crystal; space group; method; result
TlCu3Se2; #164; r²SCANh; heat of formation -0.3 eV/atom
AgNi4O5; #12; r2SCAN meta-GGA; volume 10 Å³/atom